Calculated properties

r2SCAN gives PtPdSi2 (Pmn21) (-1.5% uniaxial strain along [010]) a near-Fermi-level density of states (DOS, window half-width ≈ 0.2 eV) of 0.220 states/eV per atom, a strain energy per atom of 2.529 meV per atom and a σ_uniaxial (tensile > 0) of -3.475 GPa. WC predicts that Ta3SiGe4 (#215) has a near-Fermi-level density of states (DOS, window half-width ≈ 0.2 eV) of 0.672 states/eV per atom. PBE gives ReMoTe4 (#187) a near-Fermi-level density of states (DOS, window half-width ≈ 0.2 eV) of 0.646 states/eV per atom. r2SCAN predicts that PbSi2 (P3m1) (on the lattice of SnSi2) has a near-Fermi-level density of states (DOS, window half-width ≈ 0.2 eV) of 0.068 states/eV per atom. PBEsol predicts that GaGe (#186) (lattice fixed to that of SnGe) has a near-Fermi-level density of states (DOS, window half-width ≈ 0.2 eV) of 0.886 states/eV per atom. PBE predicts that TiTa2CN2 (#6) has a near-Fermi-level density of states (DOS, window half-width ≈ 0.2 eV) of 0.375 states/eV per atom. rev-vdW-DF2 gives TiWS3Se (#156) (external pressure of 4.5 GPa) a near-Fermi-level density of states (DOS, window half-width ≈ 0.2 eV) of 0.286 states/eV per atom. LDA gives PtMoS4 (#10) a near-Fermi-level density of states (DOS, window half-width ≈ 0.2 eV) of 0.563 states/eV per atom. PBEsol predicts that Cu5Li3 (#156) has a near-Fermi-level density of states (DOS, window half-width ≈ 0.2 eV) of 0.313 states/eV per atom. r2SCAN gives W2VSi6 (#12) a near-Fermi-level density of states (DOS, window half-width ≈ 0.2 eV) of 0.291 states/eV per atom. As measured, MnLaSi2 (Cmcm) has an ordered moment of 2.07 μB (TbFeSi2 type, for Mn, neutron diffraction). PBE predicts that MnLaSi2 (#63) has a near-Fermi-level density of states (DOS, window half-width ≈ 0.2 eV) of 0.398 states/eV per atom, a spin polarization near the Fermi level of -18.73 % and a maximum site-projected spin moment of 1.961 Bohr magnetons. r2SCAN predicts that AgRu (#65) has a near-Fermi-level density of states (DOS, window half-width ≈ 0.2 eV) of 0.685 states/eV per atom, a ⟨vF⟩ of 6.268 10⁵ m/s, a spin polarization near the Fermi level of -3.99 % and a maximum site-projected spin moment of 1.338 Bohr magnetons. LAK predicts that CdZn2PAs (P4mm) (on the lattice of PbZn2PAs) has a near-Fermi-level density of states (DOS, window half-width ≈ 0.2 eV) of 0.190 states/eV per atom. LDA gives NiPtFe2 (#10) (-1.5% uniaxial deformation along [010]) a near-Fermi-level density of states (DOS, window half-width ≈ 0.2 eV) of 0.929 states/eV per atom, a spin polarization near the Fermi level of -41.30 % and a maximum site-projected spin moment of 2.741 Bohr magnetons. PBEsol gives Zr2HfCN2 (#164) (lattice fixed to that of HfNb2CN2) a near-Fermi-level density of states (DOS, window half-width ≈ 0.2 eV) of 0.268 states/eV per atom, a free-carrier plasma energy averaged over all directions of 7.380 eV, a free-carrier plasma energy in the ab plane of 7.564 eV, a Drude ħω_p (c-axis component) of 6.998 eV, a direction-averaged resistivity scaling figure of merit (ρ0λ) of 8.623 10⁻¹⁶ Ω m² and an in-plane ρ0 × λ (⊥ c) of 8.235 10⁻¹⁶ Ω m². PBEsol predicts that cubic Laves phase Cr2Ta has a near-Fermi-level density of states (DOS, window half-width ≈ 0.2 eV) of 0.962 states/eV per atom. PBEsol predicts that VHfSi4 (#38) (shear strain of +6.75% between the [100] and [010] directions) has a near-Fermi-level density of states (DOS, window half-width ≈ 0.2 eV) of 0.540 states/eV per atom, a strain energy per atom of 23.21 meV per atom and a σ_shear of 7.814 GPa. r2SCAN predicts that W2CrAlN2 (P4mm) (-1.5% biaxial strain in the (001) plane) has a near-Fermi-level density of states (DOS, window half-width ≈ 0.2 eV) of 0.541 states/eV per atom. optB88-vdW predicts that WTi2Si2Ge4 (#5) (+2.4% uniaxial deformation along [010]) has a near-Fermi-level density of states (DOS, window half-width ≈ 0.2 eV) of 0.315 states/eV per atom. PW91 gives RuMnO3 (#161) (+2% isotropic strain within the (0001) plane) a near-Fermi-level density of states (DOS, window half-width ≈ 0.2 eV) of 0.426 states/eV per atom, a spin polarization near the Fermi level of 93.99 % and a maximum site-projected spin moment of 3.372 Bohr magnetons. WC gives NiTeSe (#156) a near-Fermi-level density of states (DOS, window half-width ≈ 0.2 eV) of 0.482 states/eV per atom and a ⟨vF⟩ of 5.503 10⁵ m/s. PBE gives ReMnSr2Sb4 (#119) a near-Fermi-level density of states (DOS, window half-width ≈ 0.2 eV) of 0.528 states/eV per atom, a spin polarization near the Fermi level of -10.35 % and a maximum site-projected spin moment of 3.234 Bohr magnetons. PW91 gives Al2Ni (#164) a near-Fermi-level density of states (DOS, window half-width ≈ 0.2 eV) of 0.416 states/eV per atom. rSCAN predicts that SnCu2Ag (#187) (-1.6% isotropic strain within the (0001) plane) has a near-Fermi-level density of states (DOS, window half-width ≈ 0.2 eV) of 0.404 states/eV per atom and a ⟨vF⟩ of 10.02 10⁵ m/s. rev-vdW-DF2 predicts that B2 ScAg (Pm-3m) has a near-Fermi-level density of states (DOS, window half-width ≈ 0.2 eV) of 0.822 states/eV per atom. LDA predicts that ZrTi2SrO6 (#123) has a near-Fermi-level density of states (DOS, window half-width ≈ 0.2 eV) of 0.477 states/eV per atom. PBE predicts that PtRu3 (#44) (+2.25% biaxial (001) strain at constant perpendicular cell length) has a near-Fermi-level density of states (DOS, window half-width ≈ 0.2 eV) of 1.247 states/eV per atom, a ⟨vF⟩ of 3.493 10⁵ m/s, a strain energy per atom of 31.49 meV per atom and a ⟨σ∥⟩ (tension positive) of 13.94 GPa. r2SCAN predicts that Sn (Fm-3m) has a near-Fermi-level density of states (DOS, window half-width ≈ 0.2 eV) of 0.497 states/eV per atom and a ⟨vF⟩ of 16.05 10⁵ m/s. PBE predicts that Cu2Pt (#12) has a near-Fermi-level density of states (DOS, window half-width ≈ 0.2 eV) of 0.448 states/eV per atom. r²SCAN+D3(BJ) gives ReSSe (P-3m1) (+3% biaxial strain in the (0001) plane, other dimensions held) a near-Fermi-level density of states (DOS, window half-width ≈ 0.2 eV) of 1.076 states/eV per atom, a strain energy per atom of 7.892 meV per atom and a ⟨σ∥⟩ (tension positive) of 0.755 GPa. LDA gives ZrSiC2 (#187) a near-Fermi-level density of states (DOS, window half-width ≈ 0.2 eV) of 0.174 states/eV per atom, a GH of 34.07 GPa, a Young's modulus (Voigt–Reuss–Hill average) of 95.38 GPa, an elastic stiffness constant C11 of 272.4 GPa, an elastic stiffness constant C12 of 262.7 GPa and an elastic stiffness constant C13 of 57.89 GPa. WC gives CoAs (#194) a near-Fermi-level density of states (DOS, window half-width ≈ 0.2 eV) of 0.629 states/eV per atom and a ⟨vF⟩ of 4.846 10⁵ m/s.